First-principles data

low-density non-crystalline InGaZnO₄ (mass density 5.53 g/cm³), Ga atom (bonded to 4 O at 1.84 to 1.88 Å), pristine, quenched model 4 by r²SCAN (remark: such values missed their lab check; a learned potential made the glass) → NQCC C_Q for Ga-71 -13.0 MHz, ηQ 0.54